Crystal; Symmetry; System; Method; Remark; Result; experiment
FePt3Ni3 intermetallic; R3m, No. 160; (11-20)-oriented surface, d_slab = 5.3 Å; PBEsol+DMFT; -; "largest lasting moment of a d shell in the paramagnet 2.891 μB; largest instantaneous moment of a d shell 3.014 μB"; -
AuAg3; I4/mmm; In substituting for Au, 1 in 8; HSE06; -; density of states within about 0.4 eV of the Fermi level 0.234 states/eV per atom; -
Sc8C3O; R-3m, No. 166; Mo replacing Sc (next to 3 C), 1 of 16 replaced; r2SCAN+SOC; -; density of states within about 0.4 eV of the Fermi level 0.606 states/eV per atom; -
Y8Ni intermetallic; P-62m, No. 189; -; PBEsol; -; "elastic constant C33 83.91 GPa; elastic constant C44 31.93 GPa; Poisson's ratio (Hill average) 0.267"; -
platinum selenide (PtSe2); -; freestanding sheet; TPSS; -; electron affinity 4.3 eV; -
ZrTiMoPd intermetallic; F-43m, No. 216; neutral Ti vacancy, vs. pure elements, 32 atoms/cell; TM; doubtful: it includes the strain energy of another functional's geometry; defect formation energy 4.0 eV; -
NbPd2 intermetallic; Immm, No. 71; In replacing Pd, 1 of 18 replaced; r2SCAN; -; substitution energy 0.4 eV; -
Ba2Ca2As2O; I4/mmm, No. 139; neutral As vacancy, vs. pure elements, 35 atoms/cell; SevenNet-l3i5+D3(BJ) (machine-learned potential); -; defect formation energy 3.1 eV; -
Zr2PtPdGa2 intermetallic; P-6m2, No. 187; (11-20)-oriented surface, d_slab = 6.7 Å; HSE06; -; calculated band gap 0.0 eV; -
Zr4SiC2; P21/m, No. 11; neutral Zr vacancy (16-fold site), vs. pure elements, 28 atoms/cell; HSE06; doubtful: it includes the strain energy of another functional's geometry; defect formation energy 4.6 eV; -
Mn2Fe9Co5 intermetallic; P4/mmm, No. 123; -; PBEsol; -; "density of states within about 0.4 eV of the Fermi level 0.919 states/eV per atom; spin polarisation near the Fermi level 4.16 %; largest spin moment on one atom 2.535 μB"; -
Mo3S3SeTe2; Cm; neutral Te-on-S antisite (site 2 of 2), 36-atom cell, from the pure elements; rVV10; -; defect formation energy 1.5 eV; -
yttrium indium tin bromide (YInSnBr6); P312, No. 149; -; r2SCAN; -; "elastic constant C13 10.64 GPa; elastic constant C33 13.73 GPa; elastic constant C44 5.52 GPa; Poisson's ratio (Hill average) 0.374; longitudinal speed of sound in a polycrystal 2.272 km/s; transverse speed of sound in a polycrystal 1.020 km/s"; -
ThOsSi3; I4mm; (100) surface, 12.6 Å film; r2SCAN+rVV10; -; work function 4.2 eV; -
Pt4S3Se3Te2; P1, No. 1; vanadium replacing Pt (next to 5 S and 1 Se), 1 of 8 replaced; r2SCAN+D3(BJ); -; "lattice constant a 3.743 Å; lattice constant b 6.475 Å; lattice constant c 10.89 Å; mean distance from the doped site to its 6 nearest neighbours 2.498 Å; change in volume per atom -0.827 %"; -
Ta2Co; I4/mcm; Si substituting for Co, 1 in 8; LDA; doubtful: it includes the strain energy of another functional's geometry; substitution energy -0.7 eV; -
VMo4; C2/m; (100) surface, 18.9 Å film; PBEsol; -; surface energy 3.2 J/m²; -
Ti2Cr2C3N; R-3m; (11-20) surface, 4.4 Å film; PBEsol+DMFT; -; "largest lasting moment of a d shell in the paramagnet 0.392 μB; largest instantaneous moment of a d shell 1.942 μB; mass enhancement of the quasiparticles 1.303"; -
AgCu7; I4/mmm; (100) surface, 5.5 Å film; PBEsol; -; density of states within about 0.2 eV of the Fermi level 0.315 states/eV per atom; -
Ba2Pt2Al intermetallic; R-3m, No. 166; (11-20)-oriented surface, d_slab = 4.4 Å; PBEsol; -; surface energy 0.7 J/m²; -
copper tantalum oxide (CuTa2O6); P-1, No. 2; (100)-oriented surface, d_slab = 7.3 Å; HSEsol; not the ground state; calculated band gap 3.2 eV; bulk CuTa2O6 (phase not stated): band gap = 2.4 eV
lithium gallium oxide (LiGaO2); I-42d, No. 122; (110)-oriented surface, d_slab = 9.5 Å; r2SCAN+D3(BJ)-ATM; -; electron affinity 3.2 eV; -
Sc3In2GaN6; P-3m1; P substituting for N (next to 3 Ga and 3 In), 1 in 18; r2SCAN; -; substitution energy 1.1 eV; -
Ag4Al3 intermetallic; R3, No. 146; neutral Ag vacancy (site 2 of 2), 28-atom host supercell, Ag-rich regime; rev-vdW-DF2; doubtful: it includes the strain energy of another functional's geometry; defect formation energy 0.5 eV; -